Computed values

- CaB₄S₇ in Pmn2₁: r²SCAN me* 0.68 mₑ